Calculated properties

Compound & Symmetry & Theory & E$_{f}$ [eV per atom] \\
\hline
Li3Ag2Ge3 & Pn-3m & DFT (r2SCAN) & -0.12 \\